Computed values

At the DFT-PBEsol level, the band of the Si-O stretch of O bonded to Hf and Si (one mode per cell) at the reacting site after the step O-H* + HfCp(NMe2)3 → O-Hf(NMe2)3* + CpH on α-cristobalite SiO2(101) surface with 4.9 single silanol groups per nm² (1.6 nm² supercell) (remark: not checked against measurements; the product may have lower forms; rough, from few k-points) shows a sum of the two in-plane components of the infrared intensity per cell of 95 km/mol.